DFT results

## gas-phase reaction CrO2Cl2 → CrO2Cl + Cl
a collision-limit estimate on ωB97M-V//PBE0-D3(BJ) results
remark: not checked against measurements
log10 of an upper bound on the high-pressure rate constant in s⁻¹ (200 °C): -11.9
log10 of an upper bound on the high-pressure rate constant in s⁻¹ (300 °C): -6.8
log10 of an upper bound on the high-pressure rate constant in s⁻¹ (400 °C): -3.2

## amorphous InGaZnO4 of low density (4.75 g/cm³), Ga atom (bonded to 4 O at 1.83 to 1.90 Å), defect-free, quenched sample 7
HSE06 on r2SCAN geometries results
remark: such values missed their lab check; a learned potential made the glass
quadrupole coupling C_Q of ⁷¹Ga: -19.0 MHz

## methylated amorphous SiO2 as a model for SiOCH, with 2.8 Si–CH3 nm⁻² and 1.4 OH nm⁻², H2 adsorbed on a full inhibitor layer of bis(dimethylamino)dimethylsilane (bound by SiMe2(NMe2)2 + H* → SiC4H12N* + C2H7N; 0.7 per nm²), 1.45 nm² cell
r2SCAN+rVV10 results
remark: one patch of a glass that a learned potential made; the slab may have a lower form
shortest distance from the molecule's H to the surface's O: 2.84 Å
net Bader charge of the adsorbed molecule: 0.00 e

## clean C54-TiSi2(001), O atom (bonded to O, and to Ti of the surface) of intact adsorbed O2, coverage 0.64 per nm²
PBEsol ΔSCF on r2SCAN+rVV10 geometries results
remark: its lab check passed, but had no case like this; the thin slab distorts; the surface is metastable, as it has a lower form; at best metastable, as a reacted form is lower
core-level O 1s binding energy (from the Fermi level, calibrated to one measured line): 531.31 eV

## near-interface Si dangling bond with two Si neighbours and one O neighbour in Al:HfO2/SiO2/Si(001), 0.5 Å into the Si from interface 1, the upper (001) face of Si against SiO2, total charge 0, reaction: Si• + H2 → Si-H + H
r²SCAN results
remark: one path at one site in one model; the same calculation in HSE06 missed its lab check
forward barrier: 0.89 eV

## O vacancy near the interface of Hf0.5Zr0.5O2/SiO2 on the (001) surface of Si, 4.7 Å into the amorphous Hf0.5Zr0.5O2 from interface 3, the second interface of SiO2 with Hf0.5Zr0.5O2, at a site bonded to 2 Hf + 1 Zr
HISS results
remark: one site in one model; shallow levels aren't counted; includes a wider rearrangement of the stack; a lower structure may be missing
stable charge with the Fermi level at the VBM of Si: 2 e
stable charge with the Fermi level at the CBM of Si: 0.00 e

## bond cleavage in SiH3SiH2SiH2* yielding SiH3SiH2* and SiH2* on a hexagonal MoSi2(10-11) surface terminated by Si atoms
harmonic transition-state theory on optB88-vdW//rev-vdW-DF2 results
remark: the same calculation in rev-vdW-DF2 missed its lab check on barriers; a bond is so stretched that an adsorbate may be little more than its pieces; the saddle has no imaginary mode on a rigid slab; a lower path, on which other bonds change too, may exist; the barrier may be far too high, as the path may not begin at the reactant's lowest pose
log10 of the forward rate constant in s⁻¹ (200 °C): 7.6
log10 of the forward rate constant in s⁻¹ (300 °C): 8.6
log10 of the forward rate constant in s⁻¹ (400 °C): 9.3
log10 of the backward rate constant in s⁻¹ (300 °C, per site at unit coverages): 5.3

## CH3Br adsorbed on Al-terminated γ-TiAl(110)
r2SCAN+rVV10//rev-vdW-DF2 results
remark: the same calculation in rev-vdW-DF2 missed its lab check on binding energies; the slab's lower magnetic state isn't used
harmonic free energy of adsorption at 10 Pa (200 °C): 0.66 eV
harmonic free energy of adsorption at 10 Pa (300 °C): 0.87 eV
harmonic free energy of adsorption at 10 Pa (400 °C): 1.07 eV

## the gas-phase ion-pair formation e⁻ + Pt(OH) → Pt⁺ + OH⁻ + e⁻
B2GP-PLYP-D3(BJ)//ωB97X-D3(BJ) results
remark: not checked against measurements
thermochemical threshold energy at 0 K: 10.17 eV

## GaN (space group P63mc) with 2.08% Mg occupancy of the Ga sites (9.2×10²⁰ Mg atoms per cm³), periodic array of neutral dopants, at the undoped r2SCAN lattice, site symmetry 3m
r²SCAN results
remark: not checked against measurements
mean nearest-neighbor distance of Mg: 2.031 Å
shortest nearest-neighbor distance of Mg: 2.029 Å
longest nearest-neighbor distance of Mg: 2.038 Å
displacement of Mg from the lattice site: 0.01 Å
mean nearest-neighbor distance of the replaced atom in the undoped host: 1.948 Å

## amorphous In-Ga-Zn oxide (In:Ga:Zn = 1:1:2), Zn atom (neighbours O at 1.89, 1.91 and 1.98 Å; H at 1.67 Å; nearest metal Zn at 3.06 Å; 1.67 Å from the defect) at interstitial H (charge -1; as H on metal; nearest metals Zn at 1.7 Å, In at 1.9 Å, Zn at 2.7 Å, Ga at 2.9 Å and Zn at 3.4 Å)
LAK ΔSCF on r2SCAN geometries results
remark: not checked against measurements; a learned potential made the glass; usually not the lowest form at this charge; includes a lasting rearrangement of the glass; without the cell's charged background, about 0.2 eV higher per unit of positive charge
core-level Zn 2p binding-energy shift (relative to its element's mean in the defect-free film): -0.10 eV

## an isolated pair of neutral Kr and Tc atoms, lowest electronic state found
scalar-relativistic r2SCAN results
energy of the next electron configuration found above the lowest (3 Å apart): 0.13 eV

## amorphous oxide of In and Ga in the atomic ratio 2:1, O atom (bonded to 2 In and 2 Ga; 3.03 Å from the defect) at an O vacancy (charge +2; the missing O was bonded to 1 In and 2 Ga; nearest metals Ga at 2.1 Å, In at 2.4 Å, Ga at 2.6 Å, In at 3.3 Å and In at 3.3 Å)
r²SCAN results
remark: not checked against measurements; a learned potential made the glass; without the cell's charged background, about 0.2 eV higher per unit of positive charge; with the core hole its sign may differ
initial-state O 1s binding-energy shift (relative to its element's mean in the defect-free film): 0.06 eV
initial-state O 1s binding-energy shift (relative to the same atom without the defect): -0.11 eV

## aq. reaction producing SiH3(OH) + SiF(OH)2(OSiH3) from HF + Si(OH)2(OSiH3)2, undissociated molecules at 1 mol/L in pure water, no explicit solvent
ωB97M-V/C-PCM//B3LYP-D4 results
remark: checked against only a few measurements
Gibbs energy of reaction at 25 °C: -24.1 kJ/mol

## wurtzite Al0.67Sc0.33N with La on 4.17% of the cation sites, stress-free, one quasi-random Al30Sc16La2N48 cell, single domain
HSE06 results
remark: not checked against measurements
piezoelectric constant e33: 2.47 C/m²
piezoelectric constant e31: -0.68 C/m²
piezoelectric constant e15: -0.32 C/m²
piezoelectric constant e31,f of a clamped film: -2.21 C/m²

## monoclinic P21/c ZrO2 co-doped with Y (12.5%) and Nb (12.5%) on the cation sublattice, stress-free, one quasi-random Zr24Y4Nb4O64 cell
LDA results
remark: not checked against measurements
mean optical permittivity: 5.41